Computed values

At the HSE level, Ni2PbPtO6 (space group R3) shows a density of states within about 0.4 eV of the Fermi level of 0.077 states/eV per atom and a largest spin moment on one atom of 1.690 μB.